[r2SCAN] Si(111)-H (one H per top Si atom) with F substituted for H at 5.2 nm⁻², one impact of a neutral 50 eV Ar atom, incident along the normal, on a line that passes 1.28 Å from F 1.6 Å above the top and 1.25 Å from Si 0.1 Å below the top, slab at 0 K, at the moment of the greatest force on the projectile (remark: not checked against measurements; one trajectory, not a mean): potential energy (relative to the slab at rest and the projectile far away) = 24.83 eV